Computed values

cubic Y2O3 (Ia-3), Ca on Y's site next to Zr on Y's site, charge -1, spin 1/2, on the Y site with 6 O at a mean 2.28 Å and the Y site with 6 O at a mean 2.28 Å, about C1 symmetry by PBEsol on HSE06 geometries => combined contribution of all calcium atoms to the net spin magnetisation 0.00 electrons, combined contribution of all oxygen atoms to the net spin magnetisation 0.41 electrons, combined contribution of all yttrium atoms to the net spin magnetisation 0.38 electrons, combined contribution of all zirconium atoms to the net spin magnetisation 0.20 electrons
monoclinic gallium oxide, calcium replacing gallium next to iron replacing gallium, net charge +1, electron spin 3/2, host Ga sites with 6 bonds to O averaging 2.00 Å and 6 averaging 2.00 Å, symmetry close to C1 by r²SCAN on HSE06 geometries (remark: the ground state is unsure) => combined contribution of all calcium atoms to the net spin magnetisation 0.00 electrons, combined contribution of all iron atoms to the net spin magnetisation 2.45 electrons, combined contribution of all gallium atoms to the net spin magnetisation 0.02 electrons, combined contribution of all oxygen atoms to the net spin magnetisation 0.52 electrons